Calculated properties

gaseous InCl3(CO)⁺, doublet, cation of: carbonyltrichloroindium by ωB97X-D3(BJ) -> largest Cl-In-Cl angle 139 degrees